First-principles data

r²SCAN gives Sc2Pt3Pd3 intermetallic (No. 47) a lattice constant a of 3.963 Å, a lattice constant b of 3.986 Å, a lattice constant c of 7.997 Å, a density of 13.07 g/cm³ and a mean distance to the nearest neighbour of 2.810 Å. HSE06 predicts that Mn2SeTe (Pmmn) (+3% biaxial strain in the (001) plane, other dimensions held) (remark: not the ground state) has a largest spin moment on one atom of 4.585 μB. r²SCAN predicts that Mo2TiSiN2 (No. 99) has a density of 6.782 g/cm³, a mean distance to the nearest neighbour of 2.221 Å, a lattice constant a of 2.850 Å, a lattice constant c of 8.920 Å and a mean distance from the Ti site to its first shell of neighbours of 2.194 Å. PBEsol gives AgCu8 (P-31m) (+1% uniaxial strain along [1-100]) a volume of 12.0 Å³ per atom. HSE06 predicts that the magnesium zinc cobalt sulfide MgZnCo4S8 (No. 216) (-3% (111) biaxial strain, out-of-plane dimension fixed) has a mean distance to the nearest neighbour of 2.234 Å, a shortest distance from S to its first shell of neighbours of 2.207 Å and a longest distance from S to its first shell of neighbours of 2.327 Å. r²SCAN predicts that Ti2Si5C7 (No. 160) has a volume of 11.1 Å³ per atom. PBEsol+DMFT gives Co3Fe intermetallic (No. 194) a calculated band gap of 0.00 eV. HSE06 predicts that Cs2RbRuF6 (I4/m) (remark: doubtful: it includes the strain energy of another functional's geometry) has a formation energy of -2.55 eV per atom. HSE06 gives CsK2I3 (P-3m1) a formation energy of -1.70 eV per atom. r²SCAN gives NiRh7Pd2 intermetallic (No. 5) (+1.6% (001) biaxial strain) a density of states within about 0.2 eV of the Fermi level of 1.384 states/eV per atom, a spin polarisation near the Fermi level of -2.37 % and a largest spin moment on one atom of 0.999 μB. SevenNet-0 (machine-learned potential) gives Fe2Al9 (P21/c) a volume of 15.3 Å³ per atom. TPSSh predicts that Rb2SbSeCl5 (No. 107) (shear strain of +1.12% between the [110] and [001] directions) has a calculated smallest direct gap of 1.093 eV, an energy relative to the unstrained cell of 0.032 meV/atom and a shear stress of 0.055 GPa.